Calculated properties

formula, symmetry, theory, unit-cell edge length a [Å], unit-cell parameter b [Å], unit cell dimension c [Å], density ρ [g cm⁻³], mean nearest-neighbour distance [Å], average distance d_avg from Sn to the 5 nearest atoms [Å]
SnPN3, Amm2, GGA-PBE, 3.028, 5.506, 8.463, 4.513, 1.735, 2.089